First-principles data

With transition-state theory on ωB97M-V//r2SCAN+rVV10, we obtain for the reaction [C4H9O3P]H* + HfI4 → [C4H9O3P]HfI3* + HI at a full inhibitor layer of butylphosphonic acid (bound by BuPO3H2 + OH* → PC4H10O3* + H2O; 3.4 per nm²), less one molecule per cell, on amorphous SiO2 with 4.1 OH per 100 Å² of surface (surface cell area 1.45 nm², p = 10 Pa) (remark: not checked against measurements; from a constrained structure, not a true saddle; one patch of a glass that a learned potential made; the products lie above the transition state; the slab has a lower form; with estimated vibrations) an Arrhenius activation energy for reaction from the adsorbed state (250 °C) of 0.60 eV, a base-10 logarithm of the unimolecular rate constant from the adsorbed state in s⁻¹ at 250 °C of 7.3 and a log10 of the reaction probability per impingement at T = 250 °C of 0.0.